DFT results

We ran rev-vdW-DF2 on Ga2B2N3As in P3m1 (at 4 GPa) and found that its calculated band gap is 0.00 eV.